{"compound": "AlCu2Mn Heusler alloy", "method": "AM05", "spin moment of Mn [μB]": 3.23, "lab value": "ordered moment 4 μB (Heusler, for Mn)"}
{"compound": "rutile-type manganese(II) fluoride", "method": "r2SCAN+U", "spin moment of Mn [μB]": 4.26, "lab value": "ordered moment 5 μB (rutile, for Mn)"}